Calculated properties

DFT-HSE06 predicts that Al2BAs3 [I-4m2] has a calculated largest eigenvalue gap in the neighborhood of the Fermi level of 1.529 eV and a calculated energy gap between occupied and unoccupied states of 1.529 eV.

DFT-PBEsol gives ordered Hf2.5Zr0.5O [C2] a density of electronic states g(E) within roughly 0.4 eV on either side of the Fermi level of 0.478 states/eV per atom and an alloy formation enthalpy from the R-3c parent compounds Zr3O and Hf3O of 0.556 meV atom⁻¹.